With optB88-vdW, we obtain for In₃AlSb₄ [R3m] a volume of 35.3 Å³/atom.

With HSE, we obtain for Y₂ScRh₃ [P4/mmm] a calculated band gap of 0.00 eV.

Calculations on MgInGa₄Se₈ [F4̄3m] with MACE-MPA-0 (machine-learned potential) (remark: without LO-TO splitting) yield a highest zone-center phonon frequency of 239 cm-1.

Calculations on TaNi₂P₂ [P3̄m1] with mBEEF yield a calculated band gap of 0.00 eV.

With r²SCAN, we obtain for HfZrMo4 [F-43m] a phonon-limited resistivity at 300 K of 12.7 μΩ cm.

With PET-MAD-S 1.6 (machine-learned potential), we obtain for PbSnZn₂Te₄ [C2/m] a shear modulus (Hill average) of 20.77 GPa, a Young's modulus (Hill average) of 54.20 GPa, a Poisson's ratio (Hill average) of 0.305, a longitudinal speed of sound in a polycrystal of 3.220 km/s, a transverse speed of sound in a polycrystal of 1.706 km/s and an elastic Debye temperature of 186.7 K.

Calculations on VHfS₃Se [P3m1] with DFT-LDA (remark: doubtful: it includes the strain energy of another functional's geometry) yield a formation energy of -1.29 eV/atom.

With r²SCAN, we obtain for HfTiZnIn [P4mm] (-1.2% biaxial strain in the (001) plane) a density of states within about 0.2 eV of the Fermi level of 0.921 states/eV per atom, a mean Fermi velocity of 2.818 10⁵ m/s, an energy relative to the unstrained cell of 2.260 meV/atom and a mean in-plane stress, positive in tension of -1.820 GPa.

With GGA-PBEsol, we obtain for AuCoO₂ [P6₃/mmc] (remark: doubtful: the gap is so narrow that the bands may be crossed or inverted) a calculated band gap of 0.09 eV.

Calculations on Hf₂TiS₅Se [Cm] with r²SCAN+D3(BJ) (remark: doubtful) yield a mean electron effective mass of 0.68 m_e.

With WC, we obtain for HfTa₂WO₁₀ [P4mm] (+5.4% shear deformation between [110] and [001]) a calculated smallest direct gap of 2.061 eV.

With PBEsol+D3, we obtain for Ag₃SeF [R3] (remark: doubtful: it relaxed to a cell whose proportions differ from the given one's by over 8%) a bulk modulus of 79 GPa.

With N12, we obtain for Be2SnPbPAs3 [P1] a formation energy of -0.04 eV/atom.

With PBE0+SOC, we obtain for RbIn4I5 [I4/m] (+2.25% biaxial strain in the (001) plane) (remark: without LO-TO splitting) a highest zone-center phonon frequency of 101 cm-1.

Calculations on BaLaCu₂Sb₂ [P3̄m1] with r²SCAN (remark: doubtful) yield a phonon-limited resistivity at 300 K of 123.7 μΩ cm.

Calculations on Zr₂TiNiSi₄ [Pm] with r²SCAN yield a density of states within about 0.2 eV of the Fermi level of 0.424 states/eV per atom.

With r²SCAN, we obtain for Rb₂AgCuTe₂ [P6̄m2] a hole mass (harmonic mean over directions) of 0.192 m_e.

Calculations on SrSc2HfO6 [P-3m1] with GGA-PBEsol yield an elastic constant C33 of 256.8 GPa, an elastic constant C44 of 48.65 GPa, a Poisson's ratio (Hill average) of 0.348, a longitudinal speed of sound in a polycrystal of 6.253 km/s, a transverse speed of sound in a polycrystal of 3.018 km/s and an elastic Debye temperature of 425.6 K.

Calculations on In₅As₄Sb [R3m] (-0.75% uniaxial deformation along [112̄0]) with GGA-PBEsol yield a volume of 29.4 Å³/atom.

With MS-PBEl, we obtain for MgCrF₆ [R3̄] a net magnetic moment of 0.25 μB/atom.

Calculations on Ta₂WCo [Fm3̄m] with SevenNet-0 (machine-learned potential) yield a volume of 15.7 Å³/atom.

Calculations on K₄Br₃Cl [Imm2] with r²SCAN yield a mean electronic relative permittivity of 2.075 and a long-wavelength refractive index (mean over directions) of 1.440.

Calculations on Be₂Cd₃STe₄ [Imm2] (at 6 GPa) with GGA-PBEsol yield a volume of 24.1 Å³/atom.

Calculations on InGa₂P₂As [I4̄m2] (ε_biax = +3.6% in the (001) plane, all other strains zero) with optB88-vdW yield a calculated band gap of 0.00 eV.